Nb(110) [Im-3m]/BaSi2O5(100) [Pnma] was studied in r2SCAN+rVV10 with HSE06 band edges (remark: this method failed a lab check: a barrier's change between two metals on one substrate), where its barrier height ΦBn equals 1.29 eV and its barrier height ΦBp equals 5.39 eV.